[RPBE//rev-vdW-DF2] CH3NH adsorbate on Rh(111) (remark: the same calculation in rev-vdW-DF2 missed its lab check): ΔE_form with CH4, NH3 and H2 gases as the energy reference = 1.23 eV
[rev-vdW-DF2] cyclo[CH(SiH2)CHCHCHCH] adsorbed on Si-terminated Mo3Si(110) (remark: this method missed its lab check): ΔE_form with SiH4, CH4 and H2 gases as the energy reference = 4.22 eV
[r²SCAN+rVV10//rev-vdW-DF2] cyclo[CH2CH2CH2CHCHCH] adsorbed on Si-terminated tetragonal MoSi2(112) (remark: the same calculation in rev-vdW-DF2 missed its lab check): ΔE_f [CH4(g)/H2(g) reference] = 4.93 eV
[HISS] interstitial hydrogen near the GeO2/Ge(001) heterointerface, 3.7 Å into the amorphous GeO2 from interface 1, bonded to 1 O at charge +1, bonded to 1 O at charge -1, Fermi level at the VBM of Ge, against H2 molecules (remark: one site in one model; the H stays a proton, with its electrons on the stack's own atoms; not checked against measurements): ΔE_f, charge state 0 = 0.81 eV, ΔE_f, charge state -1 = 1.76 eV
[HSE] interstitial O in amorphous In-Ga-O with an In/Ga atomic ratio of 1/2, site forming a peroxide in charge state 0, one O bonded to Ga (1.93 Å) and In (2.58 Å), the other to two In (2.09 and 2.22 Å), Fermi level at the CBM, relative to ½O2 (remark: a learned potential made the glass; not checked against measurements, and a related check on crystals missed; a single hole may be bound too weakly; one site in one model): ΔE_f (charge -1) = 0.28 eV
[rev-vdW-DF2] CoO(CH2CHCH2) adsorbed on Co(0001) (remark: this method missed its lab check): energy of formation from Co(s), CH4(g), H2O(g) and H2(g) = 2.57 eV
[HISS] N on O's site in amorphous InGaZnO4 (cooled at 270 K/ps), at an O site originally bonded to Zn at 1.87 Å, Zn at 1.98 Å, In at 2.08 Å, In at 2.22 Å, Fermi level at the conduction band minimum, against ½N2 and ½O2 (remark: a learned potential made the glass; not checked against measurements, and a related check on crystals missed; a single hole may be bound too weakly; one site in one model): ΔE_f (charge 0) = 5.03 eV
[DD-PBE0] self-trapped holes (a peroxide at charge +2) in amorphous In-Ga-Zn oxide (In:Ga:Zn = 3:2:1), on atoms within a few Å of an O site at the top of the valence band, originally bonded to Zn at 1.89 Å, Zn at 1.95 Å, In at 2.00 Å, Fermi level at the conduction band minimum, against the perfect film (remark: a learned potential made the glass; not checked against measurements, and a related check on crystals missed; one site in one model): ΔE_f (charge +2) = 4.07 eV